Computed values

LiNiMnO4 (Imma) by PBE+U => magnetic moment per atom 0.57 μ_B/atom
NiO (R-3m), under uniaxial strain of +2.4% in the [0001] direction, other dimensions fixed by DFT (LDA) => magnetic moment per atom 0.00 μ_B/atom
PbMn2SeTe2 (Imm2), at the lattice parameters of PbMg2SeTe2 by DFT (LDA) => magnetic moment per atom 1.67 μ_B/atom
LuCo4B (P6/mmm), in the ferromagnetic phase by DFT-PBEsol => magnetic moment per atom 0.58 μ_B/atom; vs experiment: LuCo4B (P6/mmm): saturation moment per atom 0.357 μB